Simulation summary

With vdW-DF2, we obtain for orthorhombic SnGe3 (space group Pmm2, no. 25) a near-Fermi-level density of states (DOS, window half-width ≈ 0.2 eV) of 0.041 states/eV per atom.
Calculations on a 2D sheet of triclinic Te2As2S (space group P-1, no. 2) (2 layers) with r2SCAN+D3(BJ)-ATM yield a CBM depth below vacuum of 4.95 eV.
With HSEsol, we obtain for a film with its surfaces parallel to the (111) planes of MoO2 (about 8 Å thick) an E_vac − E_VBM of 5.99 eV.
With DFT (r2SCAN), we obtain for a neutral N interstitial in Sr3CaZn2 (space group P4/mmm) (24-atom cell, from the pure elements) a formation enthalpy of -2.07 eV.
With DFT (r2SCAN), we obtain for a neutral O vacancy (site 2 of 4) in MgFeCr4O8 (space group Imm2) (28-atom cell, from the pure elements) (remark: doubtful: it includes the strain energy of another functional's geometry) a formation enthalpy of 5.16 eV.
With DFT (PBEsol), we obtain for the (11-20) face of rhombohedral FeCo4Ni2 (space group R3m, no. 160) (3.7 Å film) a surface energy γ of 2.81 J/m^2.
With DFT (PBEsol), we obtain for CuAsTe3 (space group Cmc21) a lowest Γ-point phonon frequency excluding acoustic modes (imaginary reported as negative) of 15.23 1/cm.
With PET-OMAD-S (machine-learned potential), we obtain for silicon replacing gallium in tetragonal Y2Co4GaGe3 (space group P-4m2, no. 115) (1 in 4) a ΔE_sub of -0.77 eV.
Calculations on the (110) surface of Lu2Zr2O7 (space group C2/m) (10.9 Å film) with DFT (r2SCAN) yield a surface energy γ of 1.31 J/m^2.
With DFT-LDA, we obtain for MgAs2O6 (space group P-31m) an electron effective mass m* of 0.37 m₀.
With DFT (PBEsol), we obtain for a neutral Ti-on-Fe antisite in TiFeCoSn (space group F-43m) (32-atom cell) (remark: doubtful) a near-Fermi-level density of states (DOS, window half-width ≈ 0.4 eV) of 0.650 states/eV per atom, a DOS spin polarization near EF of 31.04 %, a total magnetization of the cell of 10.02 Bohr magnetons and a maximum atom-resolved spin moment of 1.152 Bohr magnetons.
Calculations on K7NaO4 (space group Imm2) with DFT (PBEsol) yield a formation enthalpy of -1.04 eV atom⁻¹.